DFT results

## rhombohedral MgSn₆Ge₇Te₁₄ (space group R3)
derived from perturbation theory for the dielectric response (r²SCAN) results
mean Born charge of Ge: 6.18 e
largest principal refractive index: 6.35